Computed values

clean TiN(100), tetrakis(dimethylamido)molybdenum adsorbed on a full inhibitor layer of butanethiol (bound by BuSH → C4H9S* + ½ H2; 5.6 per nm²), less one molecule per cell,, 1.78 nm² of surface per supercell; transition-state theory on optB88-vdW//r2SCAN+rVV10 (remark: not checked against measurements; its electronic state is in doubt; the reference layer relaxed to a lower form; with estimated vibrations); log10 of the first-order rate constant for molecular desorption in s⁻¹ at 150 °C: 8.6; log10 of the first-order rate constant for molecular desorption in s⁻¹ at 250 °C: 10.6; log10 of the first-order rate constant for molecular desorption in s⁻¹ at 350 °C: 11.9
OH-terminated amorphous SiO₂ (4.1 OH nm⁻²), MoO2Cl2 adsorbed on a full inhibitor layer of pinacolborane (bound by HBpin + H* → BC6H12O2* + H2; 2.8 per nm²), 1.45 nm² supercell, gas pressure 10 Pa; transition-state theory on HSE06-D3(BJ)//r2SCAN+rVV10 (remark: not checked against measurements; one patch of a glass that a learned potential made; the reference layer relaxed to a lower form; the slab has a lower form; with estimated vibrations); lg θ_eq for molecular adsorption at 400 °C, with no reactions considered: -9.3
monoclinic indium gallium zinc oxide (InGaZnO₄) [P2/m, No. 10], oxygen interstitial neighboring hafnium substituting for indium, Ga and Zn ordered in rows, charge 0, spin 1/2, on the In site with 6 O at a mean 2.19 Å, about Cs symmetry, nucleus: In with 6 O at 2.08 to 2.31 Å, 2.08 Å from the atom with the most spin, mean of 2 alike; HSE06 (remark: this charge is never the stable one); ¹¹⁵In nuclear quadrupole coupling constant: 242 MHz; η: 0.59; atomic spin population (Voronoi partitioning): -0.004 electrons; spin-up minus spin-down s occupation in the atom's PAW sphere: -0.004 electrons; N_p↑ − N_p↓ in the atom's PAW sphere: -0.003 electrons; d-projected spin magnetization within the atom's PAW sphere: 0.001 electrons
the gas-phase dissociation MeNHNH2 → CH3NNH2 + H, parent molecule: methylhydrazine; ωB97M-V//ωB97X-D3(BJ) (remark: not checked against measurements); energy required to break the bond at T = 0 K: 3.29 eV
HI adsorbed on a free monolayer of MoS2, coverage 0.72 per nm², intact; RPBE-D3//r2SCAN+rVV10 (remark: not checked against measurements); E_slab+ads − E_slab − E_ads,free: -0.22 eV
reaction cyclo[CCCHCHCH]* → CHCHCHCC* on Al-terminated RuAl(100) precovered with 5.6 Cl per nm², slab area 1.07 × 10⁻¹⁴ cm² per cell; optB88-vdW//rev-vdW-DF2 (remark: not checked against measurements; the layer rearranges into a higher form than its reference, and a lower one may exist; the surface itself rearranges; the search may have missed a lower arrangement of the layer); energy of reaction with all species adsorbed separately: 0.90 eV
aqueous [Zn(C₃H₆NO₃)(H₂O)₄]⁺ ion, octahedral, singlet, ligand bound by 1 amine N and 1 carboxyl O, protonated at alcohol O; ligand, in any protonation state: L-serinate; B3LYP-D4/C-PCM with no outer waters; length of the bond between Zn and the carboxyl O of the ligand: 2.070 angstrom; Zn–N_amine bond distance: 2.120 angstrom; shortest Zn–O(water) distance: 2.147 angstrom; maximum Zn–O(water) bond length: 2.204 angstrom
Br-covered Si(111), reaction H(g) + Br* → HBr(g) (abstraction by a radical) at a surface Si atom, 1.15 nm² cell; RPBE//r2SCAN+rVV10 (remark: r2SCAN+rVV10 missed its lab check on barriers; a structure isn't fully relaxed; its electronic state is in doubt); activation energy from the adsorbed state: -0.04 eV; E_TS − E(separated reactants): -0.38 eV; ΔE‡_rev (adsorbed products): 0.44 eV